Simulation summary

We ran mBEEF on ScInO3 (Pna21) (remark: doubtful) and found that its m$_{h}$* (harmonic average over directions) is 2.416 m0.
When ZnAlSbTe (R3m, rhombohedral) is calculated with DFT-PBEsol, the m$_{h}$* (harmonic average over directions) is 0.185 m0, the G$_{Hill}$ is 26.44 GPa, the VRH-averaged elastic modulus E is 67.69 GPa, the elastic stiffness c11 is 91.18 GPa and the elastic stiffness c12 is 33.68 GPa.